First-principles data

At the rev-vdW-DF2 level, the reaction IrCp(CO)2* → Ir(CO)2* + (Cp)* on Ir(211) precovered with 7.7 CO per nm² (slab area 1.82 × 10⁻¹⁴ cm² per cell) (remark: this method missed its lab check on clean surfaces' barriers; an adsorbate's ring lies on the surface, and has nearly left its metal; an adsorbed state may be short-lived; the saddle has no imaginary mode on a rigid slab) shows a forward activation barrier from the adsorbed reactant of 0.06 eV.

At the optB88-vdW//rev-vdW-DF2 level, the reaction RhCp(CO)2* → RhCp(CO)* + CO* on Rh(211) precovered with 11.2 H per nm² (1.78 nm² cell) (remark: the same calculation in rev-vdW-DF2 missed its lab check on clean surfaces' barriers; an adsorbate's ring lies on the surface, and has nearly left its metal) shows a forward activation barrier from the adsorbed reactant of 0.21 eV.

According to RPBE//rev-vdW-DF2, Al(CH₃)₃* to Al(CH₃)₂* + CH₃* conversion on an acac-precovered Ru(0001) surface (2.5 acac per nm²) (1.59 nm² cell, acac: acetylacetonate) (remark: an adsorbed state may be short-lived; the barrier may be too low, as DFT didn't follow the whole path; the saddle is mainly another motion than the bond's breaking) has a forward activation barrier from the adsorbed reactant of 0.52 eV.

According to r2SCAN+rVV10//rev-vdW-DF2, the reaction CH3CH2I* → CH2CH2I* + H* on Mo(110) precovered with 2.3 (EtCp) per nm² (1.75 nm² cell) (remark: the same calculation in rev-vdW-DF2 missed its lab check on clean surfaces' barriers; the path may rise further; only an estimate, as no saddle converged; a reactant or product has no intact minimum; further bonds break past the saddle) has a forward activation barrier from the adsorbed reactant of 0.32 eV.

According to RPBE//rev-vdW-DF2, the reaction CH₃CNC(CH)CH₂* → CH₂C(CH)N* + CH₃C* on Al/Cu-terminated θ-CuAl₂(101) (remark: the surface itself rearranges) has a forward activation barrier from the adsorbed reactant of 1.19 eV.

According to rev-vdW-DF2, the reaction Ni(dmap)2* → Ni(CH3N(CH3)CH2C(CH3)O)(dmap)* + H* on Al/Ni-terminated NiAl(110) precovered with 1.8 CH3CH(CH2)CH3 per nm² (1.64 nm² cell, dmap: 1-dimethylamino-2-propoxide) (remark: this method missed its lab check on clean surfaces' barriers; the barrier may be far too high, as the path may not begin at the reactant's lowest pose) has a forward activation barrier from the adsorbed reactant of 1.50 eV and a ΔΔE_TS (covered − clean, each vs. gas phase) of 0.08 eV.